First-principles data

compound & space group & system & theory & remark & Huang–Rhys S of the final charge state 0 after a vertical transition at the geometry of charge state -1 & effective phonon frequency ħΩ for charge state 0 in the 0/-1 configuration coordinate diagram [meV] & Huang–Rhys S of the final charge state -1 after a vertical transition at the geometry of charge state 0 & effective phonon frequency ħΩ for charge state -1 in the 0/-1 configuration coordinate diagram [meV] & emission linewidth at 0 K for hole capture by the -1 charge state [eV] \\
\hline
alpha-quartz SiO2 & P3221 & Ge on Si's site next to Sn on Si's site, net spin 0 μB at charge 0 and 1 μB at charge -1 & HISS & the same atoms are lower as another defect; one vibration describes it poorly; such values missed their lab check & 91 & 22 & 53 & 28 & 0.66 \\